Calculated properties

* In4AsP3 (space group P-43m), C on P's site, an ordered alloy: DD-RSH-CAM nearest-neighbour distance dNN of C (neighbour: In), charge -1 2.22 Å, displacement of C from the lattice site in charge state -1 0.01 Å
* zinc-blende InSb, carbon on the antimony site: HSE06 nearest-neighbour distance dNN of C (neighbour: In), charge -1 2.28 Å, displacement of C from the lattice site in charge state -1 0.01 Å